GaAlP2 in P-4m2, -0.5% biaxial strain in the (001) plane | TASK | hole mass (harmonic mean over directions) 0.313 m_e
ordered CdS₀.₃₇₅Se₀.₆₂₅ in No. 10 | DFT (PBE) (remark: doubtful: it includes the strain energy of another functional's geometry) | formation energy -0.46 eV/atom
CoRuNi₂Ge₄ in No. 6, uniaxially strained by -1.2% along [010] | DFT (PBE) | density of states within about 0.2 eV of the Fermi level 0.423 states/eV per atom
In₅GaAl₂N₈ in No. 8, under biaxial strain of -3.6% in the (001) plane, other dimensions fixed | GFN1-xTB (tight binding) | energy relative to the unstrained cell 26.04 meV/atom | mean in-plane stress, positive in tension -8.154 GPa
ordered Ge₀.₅Si₂.₅N₄ in No. 6, under biaxial strain of +2.4% in the (010) plane | GFN1-xTB (tight binding) | hole mass (harmonic mean over directions) 1.965 m_e | energy relative to the unstrained cell 15.48 meV/atom | mean in-plane stress, positive in tension 8.679 GPa
Ge₁₁C in No. 8 | DFT (LDA) (remark: doubtful: it includes the strain energy of another functional's geometry) | formation energy 0.21 eV/atom
calcium disilicide in No. 191, at the lattice parameters of BaSi₂ | revPBE | density of states within about 0.2 eV of the Fermi level 0.536 states/eV per atom
PtWSe₄ in No. 10, under an applied pressure of 2 GPa | optB88-vdW | density of states within about 0.2 eV of the Fermi level 0.562 states/eV per atom